BEEF-vdW run on CaBiS2Cl in C2/m, (1 0 0) surface plane, 6.6 Å film finished: electron affinity = 4.20 eV
HSE06 run on Ag2H2F5 in Immm, (1 0 0) surface plane, 7.1 Å film finished: electron affinity = 6.70 eV
HSE06 run on SrO2 in C2/c, (0 1 0) surface plane, 5.7 Å film finished: electron affinity = 1.05 eV
r²SCAN+rVV10 run on As2O3, point defect V_O^× (site 1 of 3) in a sheet, 20-atom cell finished: electron affinity = 2.39 eV
vdW-DF2 run on Al5PAsSb3 in Imm2, (0 1 0) surface plane, 8.4 Å film finished: electron affinity = 3.98 eV
r²SCAN+D3(BJ)-ATM run on InAlTe3 in Cc, (0 1 0) surface plane, 6.4 Å film finished: electron affinity = 4.19 eV
HSE06+D3 run on H3CdSI3 in P1, two-dimensional (2D) nanosheet, 4 layers (remark: doubtful) finished: electron affinity = 2.92 eV
LDA run on RhGaSe3, point defect V_Ga^× in a sheet, 20-atom cell finished: electron affinity = 5.56 eV
r2SCAN run on AgCuAl2Te4 in I-42m, (1 0 0) surface plane, 6.1 Å film finished: electron affinity = 4.39 eV
PBEsol run on Ba2CuP2O8, thin (001)-oriented layer, about 13 Å thick, with S for the outermost O finished: electron affinity = 6.25 eV
HISS+SOC run on CsBr3 in R-3m, (11-20) surface, 16.0 Å film finished: electron affinity = 3.88 eV
TASK run on PbSn2S3 in P-3m1, (11-20) surface plane, 4.1 Å film finished: electron affinity = 2.55 eV
rVV10 run on Bi2Sb2STe5 in P2/m, two-dimensional (2D) nanosheet, 1 layer finished: electron affinity = 4.67 eV
r2SCAN run on double perovskite Ca2ScSbO6, (0 1 0) surface plane, 11.3 Å film finished: electron affinity = 3.48 eV
r2SCAN run on Sr3Al2O6 in I4/mmm, (101) surface, 3.7 Å film finished: electron affinity = 1.84 eV
HSE06 run on SnPtO4, point defect Ge_Sn in a sheet, 25% Ge finished: electron affinity = 4.77 eV